Zr3Ti5N8 [F222], C substituting for N (site 2 of 5), 1 in 16 by PET-OMAD-S (machine-learned potential) → ΔE_sub 1.73 eV
PtPd4InGe [P4/mmm, No. 123], Co_Pt center, 1 out of 4 by r²SCAN+rVV10 → ΔE_sub 0.85 eV
GaAl2BP4 [Amm2], Si substituting for Al, 1 in 8 by PET-MAD-S 1.6 (machine-learned potential) → ΔE_sub 0.62 eV
Pd9Al2Bi [P4/mmm, No. 123], Sn_Bi center, 1 out of 4 by PET-OMAD-S (machine-learned potential) → ΔE_sub -1.06 eV